Calculated properties

- LaSbTe (P4/nmm, no. 129): GGA-PBE (remark: doubtful) density of states within about 0.2 eV of the Fermi level 0.220 states/eV per atom
- LaAl2Ge2 (P-3m1), (11-20) surface, 6.5 Å film: PW91+SOC density of states within about 0.2 eV of the Fermi level 0.330 states/eV per atom
- AgTh₂, (101)-oriented slab, about 9 Å thick, with Zn for the outermost Ag: r2SCAN meta-GGA density of states within about 0.2 eV of the Fermi level 1.288 states/eV per atom
- AlGaAu (R-3m, no. 166), (11-20) facet, 6.4 Å film: GGA-PBE (remark: doubtful) density of states within about 0.2 eV of the Fermi level 0.411 states/eV per atom
- NbSiC₂ (R3m, no. 160), (11-20) facet, 4.8 Å film: GGA-PBE density of states within about 0.2 eV of the Fermi level 0.272 states/eV per atom
- AlZnPd, (110)-oriented slab, about 8 Å thick, with Ga for the outermost Zn: optB86b-vdW density of states within about 0.2 eV of the Fermi level 0.445 states/eV per atom
- Ta₂AsP (Imm2, no. 44): GGA-PBE density of states within about 0.2 eV of the Fermi level 0.141 states/eV per atom, shear modulus (Hill average) 106.2 GPa, Young's modulus (Hill average) 268.7 GPa
- VHfSi₄ (Amm2, no. 38): r2SCAN meta-GGA density of states within about 0.2 eV of the Fermi level 0.532 states/eV per atom